{"formula": "monoclinic cesium tetrafluoroantimonate(III)", "sg": "C2", "case": "(100) facet, 15.1 Å thick film", "xc": "r2SCAN meta-GGA", "CBM depth below vacuum [eV]": 2.19}